DFT results

Task: estimate the a collision-limit estimate on ωB97M-V//PBE0-D3(BJ) with Lindemann falloff result for the gas-phase reaction W((CH3)3CN)2(N(CH3)2)2 → W((CH3)3CN)(N(CH3)2)2 + (CH3)3CN (remark: not checked against measurements; a species has a lower, rearranged form; the products need a change of spin).
Answer: log10 of the upper-bound first-order rate constant (s⁻¹) at 300 °C under 100 Pa of N2 -25.6

Task: estimate the a collision-limit estimate on ωB97M(2)//PBE0-D3(BJ) with Lindemann falloff result for the gas-phase reaction SiCl3CH3 → SiCl2CH3 + Cl (remark: not checked against measurements).
Answer: log10 of the upper-bound first-order rate constant (s⁻¹) at 300 °C under 100 Pa of N2 -25.2

Task: estimate the a collision-limit estimate on r²SCAN-D4//PBE0-D3(BJ) with Lindemann falloff result for the gas-phase reaction Zn(C2H5)I → ZnI + C2H5 (remark: not checked against measurements).
Answer: log10 of the upper-bound first-order rate constant (s⁻¹) at 300 °C under 100 Pa of N2 -5.7

Q: What does a collision-limit estimate on CCSD(T)//PBE0-D3(BJ) with Lindemann falloff give for the gas-phase reaction MoOI2 → MoOI + I (remark: not checked against measurements)?
A: The log10 of the upper-bound first-order rate constant (s⁻¹) at 300 °C under 100 Pa of N2 is -14.3.

Task: estimate the a collision-limit estimate on r²SCAN-D4//PBE0-D3(BJ) with Lindemann falloff result for the gas-phase reaction Ir(acac)3 → Ir(acac)2 + acac (acac: acetylacetonate) (remark: not checked against measurements).
Answer: log10 of the upper-bound first-order rate constant (s⁻¹) at 300 °C under 100 Pa of N2 -6.4

Task: estimate the a collision-limit estimate on ωB97M(2)//PBE0-D3(BJ) with Lindemann falloff result for the gas-phase reaction AlH2Cp → AlHCp + H (remark: not checked against measurements).
Answer: log10 of the upper-bound first-order rate constant (s⁻¹) at 300 °C under 100 Pa of N2 -13.8

Task: estimate the a collision-limit estimate on ωB97M-V//PBE0-D3(BJ) with Lindemann falloff result for the gas-phase reaction NHNH → NHN + H (remark: not checked against measurements).
Answer: log10 of the upper-bound first-order rate constant (s⁻¹) at 300 °C under 100 Pa of N2 -13.5

Task: estimate the a collision-limit estimate on ωB97M(2)//PBE0-D3(BJ) with Lindemann falloff result for the gas-phase reaction NbCp(CO)4 → NbCp(CO)3 + CO (remark: not checked against measurements; a ground state's spin is unsure; the products need a change of spin).
Answer: log10 of the upper-bound first-order rate constant (s⁻¹) at 300 °C under 100 Pa of N2 2.9

Q: What does a collision-limit estimate on r²SCAN-D4//PBE0-D3(BJ) with Lindemann falloff give for the gas-phase reaction Zn(C2H5)(hfac) → Zn(hfac) + C2H5 (hfac: hexafluoroacetylacetonate) (remark: not checked against measurements)?
A: The log10 of the upper-bound first-order rate constant (s⁻¹) at 300 °C under 100 Pa of N2 is -4.3.

Task: estimate the a collision-limit estimate on ωB97M-V//PBE0-D3(BJ) with Lindemann falloff result for the gas-phase reaction SiCl3OCH(CH2N(CH3)2)(CH3) → SiCl3OCH(CH2NCH3)(CH3) + CH3 (remark: not checked against measurements).
Answer: log10 of the upper-bound first-order rate constant (s⁻¹) at 300 °C under 100 Pa of N2 -10.4

Task: estimate the a collision-limit estimate on ωB97M(2)//PBE0-D3(BJ) with Lindemann falloff result for the gas-phase reaction SiH(CH3)3 → Si(CH3)3 + H (remark: not checked against measurements).
Answer: log10 of the upper-bound first-order rate constant (s⁻¹) at 300 °C under 100 Pa of N2 -19.3

Q: What does a collision-limit estimate on ωB97M(2)//PBE0-D3(BJ) with Lindemann falloff give for the gas-phase reaction Rh(CH2CHCH2)(CO)2 → Rh(CH2CHCH2)(CO) + CO (remark: not checked against measurements)?
A: The log10 of the upper-bound first-order rate constant (s⁻¹) at 300 °C under 100 Pa of N2 is 0.4.

Task: estimate the a collision-limit estimate on CCSD(T)//PBE0-D3(BJ) with Lindemann falloff result for the gas-phase reaction Al(CH3)I2 → AlI2 + CH3 (remark: not checked against measurements).
Answer: log10 of the upper-bound first-order rate constant (s⁻¹) at 300 °C under 100 Pa of N2 -12.7

Task: estimate the a collision-limit estimate on ωB97M-V//PBE0-D3(BJ) with Lindemann falloff result for the gas-phase reaction ScCp2Cl → ScCp2 + Cl (remark: not checked against measurements).
Answer: log10 of the upper-bound first-order rate constant (s⁻¹) at 300 °C under 100 Pa of N2 -26.6

Task: estimate the a collision-limit estimate on r²SCAN-D4//PBE0-D3(BJ) with Lindemann falloff result for the gas-phase reaction Si(CH3)3(OH) → Si(CH3)2(OH) + CH3 (remark: not checked against measurements).
Answer: log10 of the upper-bound first-order rate constant (s⁻¹) at 300 °C under 100 Pa of N2 -14.0

Q: What does a collision-limit estimate on ωB97M-V//PBE0-D3(BJ) with Lindemann falloff give for the gas-phase reaction Al(CH3O)I2 → Al(CH3O)I + I (remark: not checked against measurements)?
A: The log10 of the upper-bound first-order rate constant (s⁻¹) at 300 °C under 100 Pa of N2 is -13.3.

Task: estimate the a collision-limit estimate on CCSD(T)//PBE0-D3(BJ) with Lindemann falloff result for the gas-phase reaction CH3NCHC(CH2)OH → CH2C(OH)CHN + CH3 (remark: not checked against measurements).
Answer: log10 of the upper-bound first-order rate constant (s⁻¹) at 300 °C under 100 Pa of N2 -11.1

Task: estimate the a collision-limit estimate on PBE0-D3(BJ) with Lindemann falloff result for the gas-phase reaction Al(C2H5)2(hfac) → Al(C2H5)2 + hfac (hfac: hexafluoroacetylacetonate) (remark: not checked against measurements).
Answer: log10 of the upper-bound first-order rate constant (s⁻¹) at 300 °C under 100 Pa of N2 -29.8

Q: What does a collision-limit estimate on PBE0-D3(BJ) with Lindemann falloff give for the gas-phase reaction Cu(hfac)(vtms) → Cu(hfac) + vtms (hfac: hexafluoroacetylacetonate, vtms: vinyltrimethylsilane, SiC5H12) (remark: not checked against measurements)?
A: The log10 of the upper-bound first-order rate constant (s⁻¹) at 300 °C under 100 Pa of N2 is 3.1.

Q: What does a collision-limit estimate on ωB97M(2)//PBE0-D3(BJ) with Lindemann falloff give for the gas-phase reaction Al(N(CH3)2)2(iPr-amd) → Al(N(CH3)2)(iPr-amd) + N(CH3)2 (iPr-amd: N,N'-diisopropylacetamidinate) (remark: not checked against measurements)?
A: The log10 of the upper-bound first-order rate constant (s⁻¹) at 300 °C under 100 Pa of N2 is -16.1.

Task: estimate the a collision-limit estimate on ωB97M(2)//PBE0-D3(BJ) with Lindemann falloff result for the gas-phase reaction Al(C2H5)2(EtCp) → Al(cyclo[C(CH2)CHCHCHCH])(C2H5)2 + CH3 (remark: not checked against measurements).
Answer: log10 of the upper-bound first-order rate constant (s⁻¹) at 300 °C under 100 Pa of N2 -10.5

Q: What does a collision-limit estimate on ωB97M-V//PBE0-D3(BJ) with Lindemann falloff give for the gas-phase reaction Al(CH3)ClI → Al(CH3)Cl + I (remark: not checked against measurements)?
A: The log10 of the upper-bound first-order rate constant (s⁻¹) at 300 °C under 100 Pa of N2 is -15.2.

Q: What does a collision-limit estimate on ωB97M(2)//PBE0-D3(BJ) with Lindemann falloff give for the gas-phase reaction MoCp(CO)2(NO) → MoCp(CO)(NO) + CO (remark: not checked against measurements; a ground state's spin is unsure)?
A: The log10 of the upper-bound first-order rate constant (s⁻¹) at 300 °C under 100 Pa of N2 is -1.0.

Q: What does a collision-limit estimate on ωB97M-V//PBE0-D3(BJ) with Lindemann falloff give for the gas-phase reaction CH3CH2OH → CH3CHOH + H (remark: not checked against measurements)?
A: The log10 of the upper-bound first-order rate constant (s⁻¹) at 300 °C under 100 Pa of N2 is -18.4.